[HSEsol] wurtzite gallium(III) nitride (P63mc), (B_{Ga} + Cd_{Ga}) complex, lowest-energy configuration for each charge state (remark: not checked against measurements): V_rel (q = 0) = -4.7 Å³, biaxial strain coefficient of the formation energy, (001) plane, tensile strain positive, charge state q = 0 = 96 meV/%, dE_f/dε for uniaxial stress ∥ [100] (ε > 0 in tension, q = 0, min. over orientations) = 14 meV/%, strain sensitivity of the defect formation energy under [100] uniaxial tensile stress, signed maximum over orientations (q = 0) = 61 meV/%
[LAK on r²SCAN geometries] amorphous ternary oxide containing indium and zinc in a mole ratio of 1 to 2, Zn atom (bonded to 4 O; 2.97 Å from the defect) at interstitial H (charge -1; as a hydroxyl; nearest metals Zn at 2.3 Å, Zn at 2.4 Å, In at 2.8 Å, Zn at 3.0 Å and In at 3.0 Å) (remark: such values missed their lab check; a learned potential made the glass; it may ionize in a larger cell; metals trap two of the electrons, and in HSE06 such forms are almost never as stable as charge +1): ⁶⁷Zn quadrupolar coupling constant C_Q = 28.2 MHz
[HSE06 on r²SCAN geometries] non-crystalline In–Ga–Zn oxide with [In]:[Ga]:[Zn] = 2:3:1, Ga atom (bonded to 4 O; to 5 O without the defect; 3.86 Å from the defect) at interstitial H (charge -1; as a hydroxyl; nearest metals Ga at 2.3 Å, Ga at 2.3 Å, Ga at 2.7 Å, In at 2.8 Å and In at 2.9 Å) (remark: such values missed their lab check; a learned potential made the glass; metals trap two of the electrons, and in HSE06 such forms are almost never as stable as charge +1): ⁷¹Ga quadrupolar coupling constant C_Q = 12.6 MHz
[r²SCAN+rVV10] unsupported (101) nanosheet comprising 3 cationic layers of t-Hf0.5Zr0.5O2 (P42/nmc), top and bottom each with 4 replacement(s) of one O by 2 F per 45 Å² cell, alternating atomic layers of Hf and Zr, (hkl) in the 3.6 × 3.6 × 5.2 Å setting (remark: not checked against measurements; it may have no barrier to the lower form; only metastable): eff. coordination no., cation layer 1 from the higher-vacuum-level side = 6.5, eff. coordination no., cation layer 2 from the higher-vacuum-level side = 7.1, eff. coordination no., cation layer 3 from the higher-vacuum-level side = 6.4
[G0W0@ωB97X-D3(BJ)//ωB97X-D3(BJ)] gaseous TaCl4I, name: tetrachloroiodotantalum (remark: not checked against measurements): binding energy of occupied level 13, counted from the highest, with levels of like energy grouped = 14.8 eV, binding energy of occupied level 14, counted from the highest, with levels of like energy grouped = 21.6 eV, binding energy of occupied level 15, counted from the highest, with levels of like energy grouped = 24.8 eV, binding energy of occupied level 16, counted from the highest, with levels of like energy grouped = 25.2 eV, binding energy of occupied level 17, counted from the highest, with levels of like energy grouped = 25.7 eV
[optB86b-vdW on r²SCAN geometries] ruthenium monosilicide (RuSi) (Pm-3m), Mn diffusion by exchange with a vacancy, substitutional on the Si site, paired with V_Si (remark: the same calculation in r2SCAN missed its lab check; may not be converged with the cell's size): activation energy for diffusion with a frozen-in vacancy concentration = 3.06 eV
[r²SCAN ΔSCF on r²SCAN+rVV10 geometries] beta-Ga2O3 (010) (clean surface), Cl atom (in Cl4Si2; bonded to Si; one of 4 alike) of reacted Si2Cl6 (split into Cl4Si2 (on O) and 2 × Cl (on Ga)), adsorbed at a surface density of 0.73 × 10¹⁴ per cm² (remark: its lab check passed, but had no case like this; the surface is metastable, as it has a lower form; other products may be lower): Cl 2p3/2 binding energy (referenced to the vacuum level of the adsorbate-free surface, calibrated to one measured line) = 204.99 eV
[DD-PBE0 on HSE06 geometries] zinc-blende indium(III) phosphide (F-43m), (C_{P} + P_{In}) complex, charge 0, spin 1/2, about Cs symmetry, nucleus: In with 4 P at 2.56 to 2.57 Å, 6.57 Å from the atom with the most spin: Voronoi spin population of the atom = 0.009 electrons
[HSE06 on r²SCAN geometries] AlP (F-43m) with Cd on 6.25% of the Al sites (1.5×10²¹ cm⁻³), periodic array of neutral dopants, at the undoped r2SCAN lattice, no spin-orbit coupling (remark: not checked against measurements): VBM shift upon doping, with host-core alignment = 0.238 eV, spectral weight PKm(k) of the valence band edge state = 79 %, percentage contribution of cadmium to the valence band maximum (VBM) = 6.8 %, change in CBM energy due to doping, with the host atom cores as reference = 0.105 eV, spectral weight PKm(k) of the conduction band edge state = 97 %, proportion of the CBM wavefunction residing on Cd = 3.3 %
[HSE06 on r²SCAN geometries] non-crystalline In–Ga–Zn oxide with [In]:[Ga]:[Zn] = 1:4:1, O atom (bonded to 1 In and 2 Ga; 2.85 Å from the defect) at an O vacancy (charge +2; the missing O was bonded to 1 In, 1 Ga and 1 Zn; nearest metals Zn at 2.2 Å, In at 2.4 Å, Ga at 2.7 Å, Ga at 3.2 Å and Ga at 3.8 Å) (remark: such values missed their lab check; a learned potential made the glass): NQCC C_Q for ¹⁷O = 6.45 MHz
[r²SCAN+rVV10] α-In2Se3-type monolayer of In2S2Se (S-In-Se-In-S from the bottom), in a form with sixfold metals and the middle anion off-centre, on the polar form's lattice (remark: not checked against measurements): energy measured from that of the polar configuration = -70.81 meV per 5-atom cell
[transition-state theory with Eckart tunneling on r²SCAN-D4//ωB97X-D3(BJ)] Al(C2H4)(C2H5)2 + HBr abstraction channel of the gas-phase Br + Al(C2H5)3 reaction (remark: overstated, as the saddle lies below the reactants; the pair may be trapped as a complex): log₁₀ of the second-order rate constant (cm³ molecule⁻¹ s⁻¹) in the infinite-pressure limit at 100 °C = -9.5, log₁₀ of the second-order rate constant (cm³ molecule⁻¹ s⁻¹) in the infinite-pressure limit at 200 °C = -9.5, log₁₀ of the second-order rate constant (cm³ molecule⁻¹ s⁻¹) in the infinite-pressure limit at 300 °C = -9.6, log₁₀ of the second-order rate constant (cm³ molecule⁻¹ s⁻¹) in the infinite-pressure limit at 400 °C = -9.7
[r²SCAN+rVV10] short-circuited capacitor of tetragonal P4mm PbZr0.5Ti0.5O3(001) with Rh-terminated RhAl(001) electrodes, 17 cation planes thick, ending in PbO, ordered alloy, CsCl-type RhAl strained to fit the film, abrupt single-domain model, planes counted from the interface that the polarization points away from (remark: not checked against measurements; the electrode is strained by up to 5.2%): plane-resolved DOS at E = EF in cation plane no. 7 = 1.9e-05 per eV per cation, plane-resolved DOS at E = EF in cation plane no. 8 = 1.3e-06 per eV per cation, plane-resolved DOS at E = EF in cation plane no. 9 = 2.7e-06 per eV per cation, plane-resolved DOS at E = EF in cation plane no. 10 = 2e-06 per eV per cation, plane-resolved DOS at E = EF in cation plane no. 11 = 1.7e-05 per eV per cation, plane-resolved DOS at E = EF in cation plane no. 12 = 6.3e-05 per eV per cation
[r²SCAN+rVV10] Ti-doped tetragonal ZrO2 (P42/nmc) with 12.5% of the cation sites substituted, εxx = εyy = 0% referred to the polar phase's (111) plane, this phase's own lowest-energy orientation, one SQS realization, Zr28Ti4O64 (remark: this method missed its lab check): energy difference from the polar Pca2_1 film, E − E_film(Pca2_1) = 7.7 meV per formula unit
[r²SCAN+rVV10] amorphous MgAl2O4, reaction Mg-O + HF → Mg-F + H-O of one molecule with one Mg-O bond, at one 2.32 Å bond picked as typical, with the attacked Mg bonded to 6 O, and the leaving O to 2 Al and 2 Mg at angles of 84°, 91° and 134° to the bond, in the product (remark: a learned potential made the glass; other bonds change too; the molecule falls apart with no barrier): Bader atomic charge Q of the attacked magnesium centre = 1.70 e, Bader charge q(O) of the leaving atom = -1.54 e, Bader charge of the molecule-derived F = -0.91 e, Bader effective charge of the H atom that undergoes transfer = 0.65 e
[PBEsol on r²SCAN+rVV10 geometries] substrate-free ultrathin film of anatase-type TiO2 (parent space group I41/amd, (101) orientation, 6 cation layers), 2×1 cell, bare faces, 2 scandium in place of titanium and 1 oxygen vacancy per 39 Å² cell, dopants in the first cation layer from the surface (remark: not checked against measurements): solution energy (taking up bixbyite Sc2O3 and giving off rutile TiO2) = 0.853 eV per Sc, change in the vacuum level difference across the slab relative to the undoped slab (surface closer to the dopants minus surface farther away) = -0.63 eV
[LAK on r²SCAN geometries] ZnTe (F-43m) with Sb on 6.25% of the Te sites (1.1×10²¹ cm⁻³), periodic array of neutral dopants, at the undoped r2SCAN+rVV10 lattice, no spin-orbit coupling (remark: not checked against measurements; the mass is rough, as the band is strongly mixed): Fermi velocity relative to that of the undoped band, corrected for supercell zone folding = 1.02
[DFT-r2SCAN] Ge on Ga's site with added H near the interface of Al2O3 on cation-terminated In0.5Ga0.5As(001), 3.6 Å into the In0.5Ga0.5As from interface 1, the upper cation-terminated (001) face of In0.5Ga0.5As against Al2O3 (remark: one site in one model; the passivant doesn't stay bonded at the defect; this method missed its lab check): arsenic-hydrogen bond length, charge state +2 = 1.510 Å, harmonic As-H stretch wavenumber, charge state +2 = 2195 1/cm, anharmonic As-H stretch vibration wavenumber, q = +2 = 2113 1/cm, harmonic vibrational frequency of the As-D stretch, charge +2 = 1563 1/cm, anharmonic As-deuterium stretching vibrational frequency in the +2 charge state = 1522 1/cm
[DFT-HSE06] HfO2 (Pca21), Ti on Hf's site, charge -1, spin 1/2, about C1 symmetry, nucleus: O with 1 Ti at 2.12 Å and 3 Hf at 2.12 to 2.22 Å, 2.12 Å from the atom with the most spin (remark: the electron may be partly the host's own): a_iso(¹⁷O) = 2.52 MHz, A_dip(¹⁷O) (A∥ = A_iso + 2A_dip) = -1.44 MHz, ¹⁷O quadrupole coupling constant = -1.26 MHz, EFG asymmetry parameter η = 0.42, Voronoi spin population of the atom = 0.011 electrons, site-projected net spin of p character (PAW sphere) = -0.001 electrons
[TASK] Ga on Hf's site near the interface of amorphous HfO2 on amorphous In3GaZn2O8, 1.4 Å into the amorphous HfO2 from interface 1, at a site bonded to 6 O (remark: one site in one model; shallow levels aren't counted): most stable charge state over the full EF range of the a-In3GaZn2O8 bandgap = -1 e
[RPBE] Mg5 cluster adsorbed on clean TaC(100), before reaction with the surface (remark: the same calculation in r2SCAN+rVV10 missed its lab check; a larger cell may hold a lower, longer shape): heaped or upright form energy, taken relative to the flat-lying form = 0.34 eV
[ωB97X-D3(BJ)] the gas-phase ligand exchange Co(tmeda)Cl2 + SiH2Cl2 → CoH(tmeda)Cl + SiHCl3, tmeda: tetramethylethylenediamine: r(Si–Cl) for the bond formed in the second product = 2.03 Å, MBO(Si–Cl) for the new bond in the second product = 1.22, Si Hirshfeld charge (product 2) = 0.35 e
[PBEsol on HSE06 geometries] baddeleyite (zirconium oxide), (C_{O} + Nb_{Zr}) complex, charge -2, spin 1/2, on the O site with 4 Zr at a mean 2.21 Å, about C1 symmetry, nucleus: Nb with 1 C at 2.02 Å and 6 O at 2.10 to 2.33 Å, part of the defect and with the most spin (remark: not checked against measurements; the sign means little, as η is near 1): nuclear quadrupole coupling constant for niobium-93 = 100 MHz
[DFT-r2SCAN] non-crystalline In–Ga–Zn oxide with [In]:[Ga]:[Zn] = 1:2:1, O atom (bonded to 1 In and 2 Ga; to 2 In and 2 Ga without the defect; 3.08 Å from the defect) at an O vacancy holding one H (charge -1; as H on metal; the missing O was bonded to 1 In and 2 Zn; nearest metals Zn at 1.7 Å, Zn at 1.9 Å, In at 2.3 Å, Ga at 3.3 Å and Ga at 3.7 Å) (remark: not checked against measurements; a learned potential made the glass; metals trap two of the electrons, and in HSE06 such forms are almost never as stable as charge +1; without the cell's charged background, about 0.2 eV higher per unit of positive charge; with the core hole its sign may differ): O 1s binding energy shift in the initial-state approximation, relative to the O mean in the pristine film = 0.03 eV, initial-state chemical shift of the O 1s XPS binding energy from the same atom's defect-free value = -0.09 eV